Calculated properties

compound & case & theory & remark & transition level above valence band of 4H-SiC (0/-1) [eV] \\
\hline
interstitial hydrogen close to the interface of nitridated SiO$_2$ on the polar faces of 4H-SiC & 1.2 Å into the amorphous SiO2 from interface 2, the C face, (000-1), of 4H-SiC against nitrided SiO2, bonded to 1 N at charge +1, bonded to 1 O at charge -1 & r2SCAN & one site in one model; a metastable level in HSE06; the H stays a proton, with its electrons on the stack's own atoms; the same calculation in HSE06 missed its lab check & 1.50 \\